Computed values

- rearranged bare monoclinic HfO2(001) after adsorption of 11.4 HF/nm², 1.05 nm² cell: r²SCAN+rVV10 (remark: a rebuilt layer, which a real surface needn't reach) Bader charge state (average net charge) of newly added F attached to 2 Hf -0.78 e, average F–Hf bond length of added F bonded to 2 Hf 2.108 Å